Compound & Case & Functional & Remark & Initial-state In 1s core-level binding energy shift relative to the In average in the defect-free film [eV] & Defect-induced initial-state shift in the In 1s binding energy of the same atom [eV] \\
\hline
a-InGaZnO₄ at a low density of 5.53 g/cm³ & In atom (bonded to 5 O; 3.81 Å from the defect) at interstitial H (charge -1; as H on metal; nearest metals In at 1.9 Å, In at 2.0 Å, In at 3.6 Å, In at 3.7 Å and In at 3.7 Å) & DFT (r2SCAN) & not checked against measurements; a learned potential made the glass; usually not the lowest form at this charge; without the cell's charged background, about 0.2 eV higher per unit of positive charge; with the core hole its sign may differ & 0.07 & -0.06 \\